| Crystal | Space group | Functional | Remark | Effective mass of electrons [m_e] |
|---|---|---|---|---|
| BaPbSnO4 | Cmcm, #63 | DFT-PBEsol | - | 0.47 |
| Sr6As3I2Cl | C2/m, #12 | PBEsol+D3(BJ) | doubtful | 0.44 |